DFT-r2SCAN predicts that Y substituting for Al at the (10-14) twin boundary in corundum Al2O3 (most stable site, charge 0, one solute atom per 0.67 nm²) has a shortest Y-O distance from the solute of 2.13 Å, a shortest Y-Al distance from the solute of 2.86 Å, a Bader charge of the Y solute of 2.20 e and a Voronoi volume of the Y solute of 10.6 Å³.